Simulation summary

## elpasolite InNaRb₂F₆
HSE06 hybrid DFT results
calculated maximum gap around the Fermi energy: 7.781 eV
calculated occupied-unoccupied gap: 7.781 eV

## Ba2ZnAl7 (P-4m2), K substituting for Ba, 1 in 8
GGA-PBEsol results
average DOS within approximately ±0.4 eV of the Fermi level: 0.314 states/eV per atom

## PtSn₄S₅Se₅ (Cm, monoclinic), nanosheet, 2 monolayers
r2SCAN+D3(BJ) results
remark: doubtful
CBM depth below vacuum: 5.07 eV

## La-Y-Ni-Cu compound LaYNiCu (Amm2, orthorhombic), (010) face, 11.3 Å thick film
DFT-LDA results
average DOS within approximately ±0.2 eV of the Fermi level: 0.840 states/eV per atom